Computed values

Ge(100)-(2×1):H,OH (one of each per dimer, OH at the same end of every dimer in a row), band of the Ge-O stretch of OH bonded to Ge (3 modes per cell) at the reacting site before the step O-H* + Hf(NEtMe)4 → O-Hf(NEtMe)3* + HNEtMe, 1.3 nm² supercell; r²SCAN+rVV10; harmonic vibrational frequency (intensity-weighted average): 658 cm-1; harmonic wavenumber with deuterium substituted for hydrogen: 640 cm-1
amorphous In-Ga-Zn oxide (In:Ga:Zn = 1:1:2), Ga atom (bonded to 4 O at 1.81 to 1.86 Å), defect-free, quenched sample 8; LAK on r²SCAN geometries (remark: such values missed their lab check; a learned potential made the glass); ⁷¹Ga C_Q: 9.6 MHz
silicon nitride in P31c, trigonal, α-Si3N4-type, uniaxial-stress tension in the [2-1-10] direction, remaining stresses relaxed; r2SCAN; transverse strain ε⊥ orthogonal to [01-10] and the load under an applied tensile strain of 1%: -0.2 %; transverse strain ε⊥ orthogonal to [01-10] and the load under an applied tensile strain of 2.5%: -0.5 %; transverse strain ε⊥ orthogonal to [01-10] and the load under an applied tensile strain of 5%: -0.8 %; transverse strain ε⊥ orthogonal to [01-10] and the load under an applied tensile strain of 7.5%: -1.2 %; transverse strain ε⊥ orthogonal to [01-10] and the load under an applied tensile strain of 10%: -1.5 %; transverse strain ε⊥ orthogonal to [01-10] and the load under an applied tensile strain of 12.5%: -1.8 %
Al(CH3)F(ads) → Al(CH3)(ads) + F(ads) on the Rh(100) surface; rev-vdW-DF2 (remark: this method missed its lab check); Ea from the adsorbed reactant: 1.05 eV
reaction RhCp(CO)2* → Rh(cyclo[CCHCHCHCH])(CO)2* + H* on Al/Rh-terminated RhAl(110); harmonic transition-state theory on RPBE//rev-vdW-DF2 (remark: an adsorbate's ring lies on the surface, and has nearly left its metal); log10(k_rev/s⁻¹) at 300 °C, per site at unit coverages: 7.2
perovskite SrZrO3 with 1 Ce for Zr in 8 formula units, stress-free, space group P-1, pseudocubic axes a ≤ b ≤ c, single domain at 0 K and fixed strain; PBEsol (remark: not checked against measurements); a-axis relative permittivity between −1 and +1 MV/cm: 43.0; ΔPa at E = 1 MV/cm: 3.71 μC cm⁻²; dielectric energy density under a field of 1 MV/cm applied along a: 1.87 J/cm³
α-tin monoxide, (F_O + K_Sn) complex, charge 0, atom: F with 3 Sn at 2.31 to 2.37 Å, 1 K at 2.53 Å and 4 O at 2.61 to 2.83 Å, part of the defect; PBEsol ΔSCF on r²SCAN geometries (remark: such values missed their lab check, which had only other elements); F 1s binding energy minus that of fluorine substituting for oxygen in charge state +1: -0.41 eV
amorphous indium gallium tin oxide (In:Ga:Sn = 4:1:1 in atomic ratio) with interstitial hydrogen, 155-atom cell, configuration 3; DD-PBE0 (remark: a learned potential made the glass; the activation energy is too high, to judge by measurements on In-Ga-Zn oxides; the highest saddle's energy is only estimated); long-range diffusion barrier relative to the most stable site, q = +1: 1.32 eV
MoH2Cp2 adsorbed on Si-terminated tetragonal MoSi2(112) precovered with 6.1 Cl per nm², 1.65 nm² surface supercell; rev-vdW-DF2 (remark: the surface itself rearranges; includes a transfer of charge that depends on the cell, and is probably overstated; the search may have missed a lower arrangement of the layer; may include a further rebuilding of the surface); longest Mo-C bond length in the adsorbate: 2.33 Å; r_max(C–C), adsorbate-internal bonds: 1.43 Å; Mo–H bond length in the adsorbate: 1.69 Å
amorphous In-Ga-Zn oxide (In:Ga:Zn = 10:1:1), O atom (of a hydroxyl; neighbours In at 2.14 Å (which has 5 O), In at 2.20 Å (6 O); H at 0.977 Å; 0.98 Å from the defect) at interstitial H (charge +1; as a hydroxyl; nearest metals In at 2.6 Å, Ga at 2.7 Å, In at 2.7 Å, In at 3.3 Å and In at 3.4 Å); r2SCAN (remark: not checked against measurements; a learned potential made the glass; includes a lasting rearrangement of the glass; without the cell's charged background, about 0.2 eV higher per unit of positive charge; with the core hole its sign may differ); O 1s binding energy shift in the initial-state approximation, relative to the O mean in the pristine film: 0.71 eV; O 1s BE shift (initial state only, same atom, defective minus pristine): 0.66 eV
chlorinated α-Al2O3(0001) with 5.1 terminal Cl/nm² and 5.1 bridging OH/nm², reaction O-H* + ZnEt2 → O-ZnEt* + C2H6 (first ligand exchange), surface cell area 1.37 nm²; r²SCAN+rVV10 (remark: not checked against measurements); pre-reaction adsorption energy, negative when bound: -0.39 eV; E_rxn (separated products vs. separated reactants): -1.45 eV; reaction energy at the most stable site found, from separated reactants to separated products: -1.80 eV; energy change from separated reactants to products still adsorbed on the surface: -1.63 eV; product desorption energy: 0.18 eV
alpha-quartz SiO2 in P3221, F on O's site next to Zr on Si's site, charge 0, spin 1/2, about C1 symmetry, nucleus: Si with 3 O at 1.61 to 1.62 Å and 1 F at 1.69 Å, 3.01 Å from the atom with the most spin; HSE06 (remark: this charge is never the stable one; the isotropic part lacks core polarization); eigenvalue of A(²⁹Si) closest to zero: -104 MHz; middle principal silicon-29 HFC value by magnitude: -105 MHz; largest-magnitude principal component of A(²⁹Si): -140 MHz
an O vacancy in amorphous In-W oxide (In:W = 5:1), mean over 6 sites with 3 In around the O site; HSE06 (remark: a learned potential made the glass; not checked against measurements); lowest single-step vacancy migration energy, charge state +2: 0.44 eV
ZnSe (F-43m) with 6.25% of the Zn atoms replaced by Na (1.4×10²¹ cm⁻³), periodic dopants in charge state q = 0, undoped lattice parameters from r2SCAN, w/o SOC; LAK on r²SCAN geometries (remark: not checked against measurements); band velocity renormalization v/v_undoped at the Fermi surface (corrected for Brillouin-zone folding): 0.84; unfolded-band spectral weight at kF: 78 %; Na character of the band at the Fermi surface: 0.3 %; percentage contribution of the replaced atom to the undoped band at the Fermi level: 1.5 %
adsorbate-free monoclinic ZrO2(001) surface, ordered monolayer of the sulfonic acid C4H10O3S (R-SO3H → RSO3* + H*, R = butyl, H* on a surface anion), 2.48 molecules/nm², 2 per cell; BEEF-vdW on rev-vdW-DF2 geometries (remark: not checked against measurements; the surface may rebuild to a lower form; includes a rearrangement of the surface); average reaction energy per adsorbate (uncoated surface and gas as reference, negative = favourable): -2.40 eV
the reaction Al(N(CH3)2)F* → AlF* + N(CH3)2* on Al-terminated NiAl(100); optB88-vdW//rev-vdW-DF2 (remark: the same calculation in rev-vdW-DF2 missed its lab check); Ea from the adsorbed reactant: 0.81 eV
gaseous Ir(NMe2)3, name: tris(dimethylamido)iridium; binary-encounter-Bethe (BEB) theory on G0W0 levels//ωB97X-D3(BJ) (remark: not checked against measurements); maximum of the total ionization cross section σ_ion(E) for electron collisions: 36.1 Å²; electron energy at the peak of the ionisation cross section: 70 eV
hafnium silicate in I41/amd, tetragonal, (V_Hf + H_i) complex, charge state -1; r2SCAN (remark: such values missed their lab check); O 1s BE shift vs. defect-free bulk in the initial-state approximation (single atom 3.5 Å from the defect centre, higher-valued of 2 environments at this distance): -0.26 eV; initial-state Si 2p core-level shift ΔEB with respect to the perfect crystal for the atom at 3.6 Å from the defect centre: -0.85 eV; initial-state O 1s core-level shift ΔEB with respect to the perfect crystal for the atom at 3.7 Å from the defect centre: -0.11 eV
reaction CH* → C* + H* on Al-terminated γ-TiAl(110) precovered with 15.3 Al per nm², 1.37 nm² surface supercell; harmonic transition-state theory on rev-vdW-DF2 (remark: this method missed its lab check on clean surfaces' barriers); log10 of the forward rate constant in s⁻¹ at 200 °C: -1.8; log10 of the forward rate constant in s⁻¹ at 300 °C: 0.9; log10 of the forward rate constant in s⁻¹ at 400 °C: 2.8; log10(k_rev/s⁻¹) at 300 °C, per site at unit coverages: -2.6
bare Pt(111), ordered monolayer of the alcohol C4H10O (R-OH → RO* + ½ H2, R = butyl), 4.28 molecules per nm², 2 per cell; rev-vdW-DF2 (remark: this kind of calculation missed its lab check; such changes were mostly too negative); work function change upon coating: -1.08 eV
tantalum diboride in P6/mmm, hexagonal, point defect Y_Ta; PBEsol on r²SCAN geometries (remark: not checked against measurements); solution energy of Y relative to bulk Y and bulk Ta: -0.22 eV
amorphous In-Ga-Zn oxide (In:Ga:Zn = 2:1:2), Ga atom (bonded to 4 O at 1.80 to 1.90 Å), defect-free, quenched sample 5; r²SCAN with semicore states (remark: such values missed their lab check; a learned potential made the glass); ⁷¹Ga C_Q: -20.3 MHz
amorphous 2:1:3 indium-gallium-zinc oxide, O atom (neighbours Zn at 1.90 Å (which has 2 O), Zn at 1.96 Å (4 O), Zn at 2.03 Å (5 O), Zn at 2.08 Å (4 O); 2.83 Å from the defect) at an O vacancy (charge 0; the missing O was bonded to 1 In and 2 Zn; nearest metals Zn at 1.2 Å, In at 1.8 Å, Zn at 2.5 Å, Zn at 3.3 Å and Zn at 3.3 Å), broadening of 1 eV, energy axis shifted so the ZnO peak matches experiment; r²SCAN with half a core hole (remark: such values missed their lab check; a learned potential made the glass); oxygen K-edge XAS onset (0.25 Mb cross-section threshold): 531.78 eV; centre of gravity of the oxygen K-edge X-ray absorption spectrum over 528–548 eV: 538.57 eV; X-ray absorption peak energy Ep (O K edge, 1st of 2 peaks): 536.8 eV; energy of the 2nd of 2 maxima in the oxygen K-edge X-ray absorption spectrum: 544.8 eV
second transition state in the aqueous cleavage of the Ge-Ge bond of Ge(OH)3-GeH3 (a cluster model of germanium) by NH2O⁻, 3 further explicit waters, etchant at 1 mol/L, associative path; at this point: Ge-Ge breaks; B3LYP-D4/C-PCM; length of the Ge–Ge bond to the leaving group: 3.395 Å; magnitude of the imaginary frequency ν‡: 80 cm-1
amorphous 2:1:1 indium-gallium-zinc oxide, O atom (bonded to 3 In and 1 Zn; 2.86 Å from the defect) at an O vacancy with one H 2.9 Å away (charge -1; as H on metal; the missing O was bonded to 2 In, 1 Ga and 1 Zn; the metals nearest to the vacant site are Ga at 1.6 Å, In at 1.9 Å, Zn at 2.3 Å, In at 2.3 Å and Zn at 3.0 Å); r2SCAN (remark: such values missed their lab check; a learned potential made the glass; it may ionize in a larger cell; metals trap two of the electrons, and in HSE06 such forms are almost never as stable as charge +1); NQCC C_Q for ¹⁷O: -2.87 MHz; electric field gradient asymmetry parameter: 0.17
reaction Hf(cyclo[CCHCHCHCH])Cl3* → HfCl3* + cyclo[CCHCHCHCH]* on Si-terminated HfSi(210) (axes b < c < a); rev-vdW-DF2 (remark: this method puts whole depositions too far uphill; an adsorbate's ring lies on the surface, and has nearly left its metal); ΔE of reaction with adsorbates at infinite separation: -0.07 eV
aluminum arsenide in F-43m, cubic, substitutional Fe on the Al site at the As-core 90° Shockley partial, Burgers vector 1/6⟨112⟩, line along ⟨110⟩, glide plane (111), core structure: glide set, with the double-period reconstruction, one defect per 16.1 Å of line; HSE06 on r²SCAN geometries (remark: not checked against measurements); thermodynamically stable defect charge state at the core, midgap Fermi level: -1 e; thermodynamically stable defect charge state in bulk, midgap Fermi level: -1 e; charge transition level ε(0/-1) in the bulk, relative to the VBM: 0.82 eV
interfacial Si dangling bond with two Si and one Ge neighbours at HfO2/SiO2 on Si0.75Ge0.25(001) coherently strained to Si, 0.4 Å into the Si0.75Ge0.25 from interface 1, the upper (001) face of Si0.75Ge0.25 against SiO2, total charge 0, reaction: Si-H + H2O → Si-OH + H2; HSE06 (remark: one path at one site in one model; the products have a lower arrangement; not checked against measurements); energy of the transition state relative to the final state: 1.45 eV
reaction Ti(N(CH3)2)3(Cp)* → Ti(cyclo[CCHCHCHCH])(N(CH3)2)3* + H* on Si-terminated C54-TiSi2(111) precovered with 4.4 I per nm², 1.82 nm² surface supercell; optB88-vdW//rev-vdW-DF2 (remark: the same calculation in rev-vdW-DF2 missed its lab check on clean surfaces' barriers; the layer rearranges into a higher form than its reference, and a lower one may exist); Ea from the adsorbed reactant: 1.06 eV; saddle-point energy with respect to the gaseous reactant: 0.25 eV
In-Ga-O in the amorphous phase (In:Ga at. ratio 2:1), In atom (with a share of the trapped electrons; neighbours O at 2.07, 2.12 and 2.21 Å; nearest metal Ga at 2.58 Å; 1.93 Å from the defect) at an O vacancy holding one H (charge -1; as H on metal; the missing O was bonded to 2 In and 2 Ga; nearest metals In at 1.9 Å, Ga at 1.9 Å, Ga at 2.1 Å, In at 2.6 Å and Ga at 3.5 Å); LAK on r²SCAN geometries (remark: such values missed their lab check, which had only other elements; a learned potential made the glass; metals trap two of the electrons, and in HSE06 such forms are almost never as stable as charge +1); quadrupole coupling constant C_Q of ¹¹⁵In: -433 MHz; electric field gradient asymmetry parameter: 0.30
hafnium disulfide in P-3m1, trigonal, 1T, tensile strain along [2-1-10] with all other stresses allowed to relax; r²SCAN+rVV10 (remark: past the first instability in r2SCAN+rVV10); volumetric strain at a tensile strain of 15%: 6.7 %; volumetric strain at a tensile strain of 17.5%: 6.9 %; volumetric strain at a tensile strain of 20%: 6.8 %; volumetric strain at a tensile strain of 22.5%: 6.1 %; volumetric strain at a tensile strain of 23.8%: 4.9 %; volumetric strain at a tensile strain of 25%: 3.2 %
amorphous 3:2:1 indium-gallium-zinc oxide, hydroxyl's O at interstitial H (charge +1); HSE06 ΔSCF on r²SCAN geometries (remark: a learned potential made the glass; without the cell's charged background, about 0.2 eV higher per unit of positive charge; some sites include a lasting rearrangement of the glass); mean O 1s core-level binding-energy shift over 32 sites (relative to the O mean in the defect-free film): 1.43 eV; minimum ΔEB(O 1s) over 32 sites, referenced to the mean for O in the defect-free film: 0.73 eV; highest O 1s core-level shift among 32 sites, relative to the mean O 1s binding energy of the defect-free film: 2.22 eV; mean core-level binding-energy shift ΔEB of O 1s (3 sites bonded to 1 Ga and 1 Zn, zero at the O average of the defect-free film): 1.67 eV; mean O 1s core-level binding-energy shift over the 4 sites bonded to 2 In (relative to the O mean in the defect-free film): 1.11 eV; mean core-level binding-energy shift ΔEB of O 1s (8 sites bonded to 2 In and 1 Ga, zero at the O average of the defect-free film): 1.70 eV